Computed values

| formula | system | functional | remark | result |
|---|---|---|---|---|
| amorphous SiO2 surface bearing 4.1 OH groups per nm² | tricarbonyl(trimethylenemethane)ruthenium adsorbed on a full inhibitor layer of (3-aminopropyl)triethoxysilane (bound by APTES + H* → SiC7H18NO2* + C2H6O; 1.4 per nm²), surface cell area 1.45 nm² | transition-state theory on ωB97M-V//r²SCAN+rVV10 | not checked against measurements; one patch of a glass that a learned potential made; the slab has a lower form; with estimated vibrations | Arrhenius E_des for intact molecular desorption at 250 °C 0.55 eV; log10 of the rate coefficient for molecular desorption in s⁻¹ at 150 °C 10.9; log10 of the rate coefficient for molecular desorption in s⁻¹ at 250 °C 12.2; log10 of the rate coefficient for molecular desorption in s⁻¹ at 350 °C 13.1 |
| TiN(100) (clean surface) | MoF6 adsorbed on a full inhibitor layer of acetic acid (bound by AcOH → C2H3O2* + ½ H2; 5.6 per nm²), less one molecule per cell,, surface cell area 1.78 nm² | transition-state theory on r²SCAN+rVV10 | not checked against measurements; with estimated vibrations | Arrhenius E_des for intact molecular desorption at 400 °C 3.89 eV; log10(A_des / s⁻¹) for molecular desorption at 400 °C 17.8; log10 of the rate coefficient for molecular desorption in s⁻¹ at 250 °C -19.7; log10 of the rate coefficient for molecular desorption in s⁻¹ at 400 °C -11.3; log10 of the rate coefficient for molecular desorption in s⁻¹ at 550 °C -6.0 |
| amorphous HfO2 surface bearing 6.7 OH groups per nm² | (cyclopentadienyl)tris(dimethylamido)hafnium adsorbed on a full inhibitor layer of butyltrihydroxysilane (bound by Si(nBu)(OH)3 + OH* → SiC4H11O3* + H2O; 4.2 per nm²), less one molecule per cell,, surface cell area 1.19 nm² | transition-state theory on optB88-vdW//r²SCAN+rVV10 | not checked against measurements; one patch of a glass that a learned potential made; the reference layer relaxed to a lower form; with estimated vibrations | Arrhenius E_des for intact molecular desorption at 250 °C 1.03 eV; log10 of the rate coefficient for molecular desorption in s⁻¹ at 150 °C 6.8; log10 of the rate coefficient for molecular desorption in s⁻¹ at 250 °C 9.2; log10 of the rate coefficient for molecular desorption in s⁻¹ at 350 °C 10.8 |
| amorphous Si3N4 with surface densities of 4.3 NH2 and 4.3 NH per nm² | MoCl5 adsorbed on a full inhibitor layer of 1,2,4-triazole (bound by triazole + NH2* → C2H2N3* + NH3; 3.4 per nm²), less one molecule per cell,, surface cell area 1.16 nm² | transition-state theory on r²SCAN+rVV10 | not checked against measurements; one patch of a glass that a learned potential made; the slab has a lower form; with estimated vibrations | Arrhenius E_des for intact molecular desorption at 400 °C 1.59 eV; log10(A_des / s⁻¹) for molecular desorption at 400 °C 18.2; log10 of the rate coefficient for molecular desorption in s⁻¹ at 250 °C 2.8; log10 of the rate coefficient for molecular desorption in s⁻¹ at 400 °C 6.2; log10 of the rate coefficient for molecular desorption in s⁻¹ at 550 °C 8.4 |
| clean tungsten (110) surface | HfCl4 adsorbed on a full inhibitor layer of HCOOH (bound by HCOOH → CHO2* + ½ H2; 7.4 per nm²), surface cell area 1.48 nm² | transition-state theory on rev-vdW-DF2//r²SCAN+rVV10 | not checked against measurements; with estimated vibrations | Arrhenius E_des for intact molecular desorption at 250 °C 1.37 eV; log10 of the rate coefficient for molecular desorption in s⁻¹ at 150 °C 2.0; log10 of the rate coefficient for molecular desorption in s⁻¹ at 250 °C 5.1; log10 of the rate coefficient for molecular desorption in s⁻¹ at 350 °C 7.2 |
| amorphous Al2O3 surface bearing 7.2 OH groups per nm² | MoOCl4 adsorbed on a full inhibitor layer of (dimethylamino)trimethylsilane (bound by SiMe3(NMe2) + H* → SiC3H9* + C2H7N; 2.7 per nm²), less one molecule per cell,, surface cell area 1.11 nm² | transition-state theory on HSE06-D3(BJ)//r²SCAN+rVV10 | not checked against measurements; one patch of a glass that a learned potential made; the slab has a lower form; with estimated vibrations | Arrhenius E_des for intact molecular desorption at 400 °C 0.87 eV; log10 of the rate coefficient for molecular desorption in s⁻¹ at 250 °C 8.2; log10 of the rate coefficient for molecular desorption in s⁻¹ at 400 °C 10.1; log10 of the rate coefficient for molecular desorption in s⁻¹ at 550 °C 11.2 |
| bare Ru(0001) | bis(ethylcyclopentadienyl)ruthenium adsorbed on a full inhibitor layer of benzotriazole (bound by benzotriazole → C6H5N3*; 1.9 per nm²), 1.57 nm² cell | transition-state theory on optB88-vdW//r²SCAN+rVV10 | not checked against measurements; with estimated vibrations | Arrhenius E_des for intact molecular desorption at 250 °C 1.11 eV; log10 of the rate coefficient for molecular desorption in s⁻¹ at 150 °C 5.0; log10 of the rate coefficient for molecular desorption in s⁻¹ at 250 °C 7.6; log10 of the rate coefficient for molecular desorption in s⁻¹ at 350 °C 9.3 |